{"formula": "pristine Ir(111)", "case": "N atom (in C2H6N; bonded to 2 C, and to 2 Ir of the surface) of the adsorbed product of the step SiMe3* → SiMe2* + Me* (earlier: SiMe3(NMe2) dissociates at its bond to NMe2), coverage 0.98 × 10¹⁴ cm⁻²", "xc": "PBEsol ΔSCF on r2SCAN+rVV10 geometries", "remark": "its lab check passed, but had no case like this; the product may have lower forms", "N 1s core-electron binding energy (CEBE) from E_F on a scale anchored to one measured line [eV]": 398.93}
{"formula": "TiN(001)/m-HfO2(010)/TiN(001) stack with 7.5 extra O atoms per nm²", "case": "mean line of the regular N atoms inside the electrode in a stack", "xc": "r2SCAN ΔSCF", "remark": "one small model of the interface", "BE(N 1s) from the Fermi level after calibration against a single measured line [eV]": 397.06}
{"formula": "CH3-capped (101) facet of SiO2 in the α-cristobalite phase with 4.9 Si–CH3 bonds per nm²", "case": "N atom (in N2O; bonded to N and O) of reacted N2O (turned into CH3N2O (with CH3 from the slab, on Si)), coverage 0.61 × 10¹⁴ cm⁻²", "xc": "r2SCAN ΔSCF on r2SCAN+rVV10 geometries", "remark": "its lab check passed, but had no case like this; other products may be lower; less sure, as electrons probably drifted into a level that the hole pulls down", "nitrogen 1s ionisation energy referred to the adsorbate-free surface's vacuum level after calibration against a single measured line [eV]": 407.08}
{"formula": "bare TiN(100)", "case": "N atom (bonded to 2 C and Si) of intact adsorbed SiH3(NiPr2), coverage 0.86 per nm²", "xc": "RPBE ΔSCF on r2SCAN+rVV10 geometries", "remark": "its lab check passed, but had no case like this; the hole is probably overscreened in this small cell", "N 1s core-electron binding energy (CEBE) from E_F on a scale anchored to one measured line [eV]": 399.23, "ΔBE(N 1s) vs. the substrate peak [eV]": 2.01}
{"formula": "Ru(0001), with a quarter layer of O in hcp hollows (2×2)", "case": "N atom (bonded to 2 H and C, and to Ru of the surface; donating an H bond to O) of intact adsorbed BuNH2, coverage 0.99 per nm²", "xc": "PBEsol ΔSCF on r2SCAN+rVV10 geometries", "remark": "its lab check passed, but had no case like this", "N 1s core-electron binding energy (CEBE) from E_F on a scale anchored to one measured line [eV]": 399.62}
{"formula": "amorphous Si3N4 with NH2 and NH surface densities of 4.3 and 4.3 nm⁻², respectively", "case": "surface N atom (bonded to 2 H and Si, and to W of the adsorbate; level with the adsorbate-free surface's top heavy atom) beside intact adsorbed WF6, coverage 0.86 × 10¹⁴ cm⁻²", "xc": "PBEsol ΔSCF on r2SCAN+rVV10 geometries", "remark": "its lab check passed, but had no case like this; one small patch, and a learned potential made the glass; the surface is metastable, as it has a lower form; partly dissociated, with a bond stretched by over 18%", "nitrogen 1s ionisation energy referred to the adsorbate-free surface's vacuum level after calibration against a single measured line [eV]": 403.55, "ΔBE(N 1s) vs. the substrate peak [eV]": 2.38}
{"formula": "(2×1)-reconstructed Si(100) surface with each dimer atom capped by one F", "case": "N atom (bonded to 2 H and N; donating an H bond to F) of intact adsorbed N2H4, coverage 0.85 × 10¹⁴ cm⁻²", "xc": "HSE06 ΔSCF on r2SCAN+rVV10 geometries", "nitrogen 1s ionisation energy referred to the adsorbate-free surface's vacuum level after calibration against a single measured line [eV]": 406.48}
{"formula": "pristine Cu(111)", "case": "N atom (in N2; bonded to N) of reacted N2O (split into N2 (on Cu) and O (on Cu)), coverage 1.14 × 10¹⁴ cm⁻²", "xc": "r2SCAN ΔSCF on r2SCAN+rVV10 geometries", "remark": "other products may be lower", "N 1s core-electron binding energy (CEBE) from E_F on a scale anchored to one measured line [eV]": 399.80}
{"formula": "gaseous tetrakis(ethylmethylamido)titanium (Ti(NEtMe)4)", "case": "N atom (bonded to 2 C and Ti; one of 4 alike), free gas-phase molecule", "xc": "RPBE ΔSCF on r2SCAN+rVV10 geometries", "N 1s binding energy (referenced to the vacuum level, calibrated to one measured line) [eV]": 402.53, "N 1s BE shift from N with 3 bonded H neighbors in NH3 vapor [eV]": -2.99}
{"formula": "clean GaAs(110) slab", "case": "N atom (bonded to 2 C, and to Ga of the surface) of intact adsorbed pyridine, coverage 0.74 × 10¹⁴ cm⁻²", "xc": "PBEsol ΔSCF on r2SCAN+rVV10 geometries", "remark": "its lab check passed, but had no case like this; less sure, as electrons probably drifted into a level that the hole pulls down", "nitrogen 1s ionisation energy referred to the adsorbate-free surface's vacuum level after calibration against a single measured line [eV]": 404.79}
{"formula": "O(2×1)/Mo(110) with threefold-hollow adsorption at θ_O = 0.5", "case": "N atom (bonded to 2 C and Hf, and to Mo of the surface) of intact adsorbed Hf(NMe2)4, coverage 0.89 × 10¹⁴ cm⁻²", "xc": "PBEsol ΔSCF on r2SCAN+rVV10 geometries", "remark": "its lab check passed, but had no case like this; partly dissociated, with a bond stretched by over 18%; at best metastable, as a reacted form is lower", "N 1s core-electron binding energy (CEBE) from E_F on a scale anchored to one measured line [eV]": 398.37}
{"formula": "amorphous HfO2 bearing 6.7 OH groups per square nanometer", "case": "N atom (bonded to H, N and C; donating an H bond to O) of intact adsorbed benzotriazole, coverage 0.84 × 10¹⁴ cm⁻²", "xc": "r2SCAN ΔSCF on r2SCAN+rVV10 geometries", "remark": "its lab check passed, but had no case like this; one small patch, and a learned potential made the glass", "nitrogen 1s ionisation energy referred to the adsorbate-free surface's vacuum level after calibration against a single measured line [eV]": 405.75}
{"formula": "gaseous bis(diethylamino)silane (SiH2(NEt2)2)", "case": "N atom (bonded to 2 C and Si; one of 2 alike), free gas-phase molecule", "xc": "r2SCAN ΔSCF on r2SCAN+rVV10 geometries", "N 1s binding energy (referenced to the vacuum level, calibrated to one measured line) [eV]": 403.52, "N 1s BE shift from N with 3 bonded H neighbors in NH3 vapor [eV]": -2.00, "N 1s CLS in the initial-state approximation, relative to N bonded to 3 H in an isolated NH3 molecule [eV]": -0.10, "final-state effect on the N 1s core-electron binding energy shift from N bonded to 3 H in gaseous NH3 [eV]": -1.90}
{"formula": "hydroxylated anatase TiO2(001) at a terminal OH coverage of 4.7 nm⁻²", "case": "N atom (in C6H19N2Si, which has no bond to the surface; bonded to 2 C and Si) of reacted SiMe2(NMe2)2 (turned into C6H19N2Si (with H from the slab, with no bond to the surface)), coverage 0.78 × 10¹⁴ cm⁻²", "xc": "HSE06 ΔSCF on r2SCAN+rVV10 geometries", "remark": "its lab check passed, but had no case like this; the real surface's full reconstruction is left out; other products may be lower", "nitrogen 1s ionisation energy referred to the adsorbate-free surface's vacuum level after calibration against a single measured line [eV]": 404.74}
{"formula": "bare amorphous InGaZnO4 substrate", "case": "N atom (bonded to 2 C and In, and to In of the surface) of intact adsorbed In(NMe2)3, coverage 0.86 × 10¹⁴ cm⁻²", "xc": "HSE06 ΔSCF on r2SCAN+rVV10 geometries", "remark": "its lab check passed, but had no case like this; one small patch, and a learned potential made the glass", "nitrogen 1s ionisation energy referred to the adsorbate-free surface's vacuum level after calibration against a single measured line [eV]": 404.24}
{"formula": "gaseous tetrakis(dimethylamido)hafnium (Hf(NMe2)4)", "case": "N atom (bonded to 2 C and Hf; one of 4 alike), isolated molecule", "xc": "PBEsol ΔSCF on r2SCAN+rVV10 geometries", "remark": "its lab check passed, but lacked some of these elements", "N 1s binding energy (referenced to the vacuum level, calibrated to one measured line) [eV]": 403.13, "N 1s BE shift from N with 3 bonded H neighbors in NH3 vapor [eV]": -2.39}